DFT results

DFT-PBEsol predicts that rhombohedral SnGe2C (space group R3m) has a bulk modulus of 89 GPa.

HISS predicts that cubic InNi2 (space group Fd-3m) (on the lattice of Cu2In) (remark: doubtful: the run may have ended in a false, metastable or unconverged electronic or spin state; without LO-TO splitting) has a highest zone-center phonon frequency of 302 cm⁻¹.

HSEsol predicts that Cs3RbLi2P2 (space group Pm) (-3% uniaxial strain along [100]) has a computed band gap of 1.54 eV.

DFT (r2SCAN) gives rhombohedral AlInPSb (space group R3m) (+1.2% uniaxial strain along [1-100]) a lowest optical phonon at the zone centre (negative if imaginary) of 33.04 cm⁻¹.

HSE12s predicts that rhombohedral AlSe (space group R3m) has a computed band gap of 1.83 eV.

r2SCAN+D3(BJ)+SOC predicts that cubic GaMg7 (space group Fm-3m) has a volume of 21.0 Å³ per atom.

DFT (r2SCAN) gives orthorhombic Al4P2AsSb (space group Amm2) (+0.75% biaxial strain in the (001) plane) (remark: without LO-TO splitting) a highest zone-center phonon frequency of 412 cm⁻¹.

DFT (r2SCAN) predicts that hexagonal Zr2CSi (space group P6_3/mmc) has a density of 5.698 g/cm³, a mean distance to the nearest neighbour of 2.445 Å, a lattice constant a of 3.323 Å, a lattice constant c of 13.56 Å and a mean distance from the Zr site to its 3 nearest neighbours of 2.312 Å.

DFT (r2SCAN) gives InAl4N5 (space group R-3m) (+1.6% biaxial strain in the (0001) plane) a lowest optical phonon at the zone centre (negative if imaginary) of 119.1 cm⁻¹, a mean lattice thermal conductivity at 300 K of 12.64 W/(m K), a lattice thermal conductivity across the c axis at 300 K of 14.37 W/(m K), a lattice thermal conductivity along the c axis at 300 K of 9.161 W/(m K) and a mean lattice thermal conductivity at 300 K with a single isotope of each element of 12.65 W/(m K).

DFT (r2SCAN) gives trigonal Co2NiGe2 (space group P3m1) a volume of 12.6 Å³ per atom.

r2SCAN+rVV10 predicts that Li2MgTiSe4 (space group P2/m) (remark: doubtful: it includes the strain energy of another functional's geometry) has a formation energy of -1.37 eV per atom.

MS-PBEl predicts that Ga4Ge2TeSe (space group I-4) has a computed band gap of 0.27 eV.

DFT (r2SCAN) gives monoclinic Ga2ScYN4 (space group C2/m) (on the lattice of YScIn2N4) (remark: without LO-TO splitting) a highest zone-center phonon frequency of 579 cm⁻¹.

MACE-MPA-0+D3(BJ) (machine-learned potential) predicts that triclinic AlInCu2OSe3 (space group P1) (remark: without LO-TO splitting) has a highest zone-center phonon frequency of 640 cm⁻¹.

DFT (LDA) predicts that monoclinic Sc2SSeTe (space group P2_1/m) has a mean electron effective mass of 0.68 electron masses.

OFR2 predicts that Ta2PdSb3 (space group P-4m2) (on the lattice of Zr2PdSb3) has a density of states within about 0.2 eV of the Fermi level of 0.741 states/eV per atom.

rSCAN predicts that Mn2C (space group I4/mcm) has a computed band gap of 0.00 eV.

SevenNet-l3i5 (machine-learned potential) predicts that Zn2GaAl2 (space group P-3m1) has a volume of 17.9 Å³ per atom.

SevenNet-l3i5 (machine-learned potential) predicts that NbRuRhAl (space group I-4m2) has an elastic constant C44 of 90.87 GPa, a Poisson's ratio (Hill average) of 0.397, a longitudinal speed of sound in a polycrystal of 5.699 km/s, a transverse speed of sound in a polycrystal of 2.351 km/s and an elastic Debye temperature of 320.6 K.

DFT (r2SCAN) predicts that monoclinic GaAgSe2O8 (space group C2/m) (-1% biaxial strain in the (001) plane) has an energy relative to the unstrained cell of 1.208 meV/atom and a mean in-plane stress, positive in tension of -1.467 GPa.

hybrid DFT (HSE06) predicts that orthorhombic Sc3As2S (space group Immm) (at 15 GPa) has a volume of 17.2 Å³ per atom.

MACE-MPA-0 (machine-learned potential) predicts that rhombohedral Hg3MgS2Te2 (space group R3m) (+1% biaxial strain in the (0001) plane) has an energy relative to the unstrained cell of 1.574 meV/atom and a mean in-plane stress, positive in tension of 0.790 GPa.

LAK predicts that rhombohedral ordered Si0.5Ge0.1Sn0.4 (space group R3m) has a formation energy of 0.15 eV per atom.

DFT-PBEsol predicts that tetragonal Zn2HgMgS4 (space group I-42m) has a lowest optical phonon at the zone centre (negative if imaginary) of 52.46 cm⁻¹, a mean electronic relative permittivity of 6.221, a mean lattice thermal conductivity at 300 K of 4.213 W/(m K), a lattice thermal conductivity across the c axis at 300 K of 4.514 W/(m K), a lattice thermal conductivity along the c axis at 300 K of 3.611 W/(m K) and a mean lattice thermal conductivity at 300 K with a single isotope of each element of 4.293 W/(m K).

PET-OMat-S (machine-learned potential) gives monoclinic SnCdAg2STe3 (space group Cm) (-1% uniaxial strain along [010]) a lowest optical phonon at the zone centre (negative if imaginary) of 28.91 cm⁻¹.

DFT-PBEsol predicts that HfTiW (space group Imma) has a resistivity at 300 K of 73.1 μΩ cm.

DFT (LDA) predicts that cubic GaIrZrMg (space group F-43m) has a mean electron effective mass of 1.45 electron masses.

hybrid DFT (HSE06) predicts that rhombohedral ordered AlP0.25Sb0.75 (space group R3m) has a formation energy of -0.33 eV per atom.

r2SCAN+SOC gives hexagonal AlInPt2Cd4 (space group P-6m2) a volume of 19.4 Å³ per atom.

DFT (r2SCAN) gives hexagonal RuNbB (space group P-62m) a volume of 12.2 Å³ per atom.

hybrid DFT (HSE06) predicts that tetragonal ZnAu4In3 (space group P4/mmm) has a density of states within about 0.2 eV of the Fermi level of 0.341 states/eV per atom.

DFT (LDA) gives triclinic SbAs3O4F4 (space group P1) a volume of 14.7 Å³ per atom.